Ti interstitial impurity inside a free-standing octahedral (1T) HfS₂ monolayer was studied in HSE (remark: the same atoms are lower as another defect; such values missed their lab check), where its (2+/+) level relative to the valence band maximum equals 1.25 eV, its (2+/+) level's depth below the conduction band minimum equals 0.93 eV, its position of the +2/+1 defect transition level relative to E_vac equals -5.81 eV, its (+/0) level relative to the valence band maximum equals 1.87 eV, its (+/0) level's depth below the conduction band minimum equals 0.31 eV and its position of the +1/0 defect transition level relative to E_vac equals -5.19 eV.
Within DD-r²SCAN, the N_C-F_C complex in 4H-SiC (in its lowest form at each charge) (remark: not checked against measurements) is found to have a (0/−) level relative to the valence band maximum of 3.16 eV, a ∂(ε(0/-1) − E_VBM)/∂P of 4 meV/GPa and a pressure coefficient of EC − ε(0/-1) of -1 meV/GPa.